Calculated properties

With r2SCAN + SOC + Boltzmann transport with a constant mean free path, we obtain for LuNi2 Laves phase in Fd-3m (r2SCAN structure) (remark: not checked against measurements) a three-axis average of the transverse orbital MR at a field-mean free path product of 100 T nm of 1.7 %, a three-axis average of the transverse orbital MR at a field-mean free path product of 1000 T nm of 60 %, an orbital magnetoresistance with field parallel to current (average of three axes, B times mean free path = 100 T nm) of 0.92 % and an orbital magnetoresistance with field parallel to current (average of three axes, B times mean free path = 1000 T nm) of 21 %.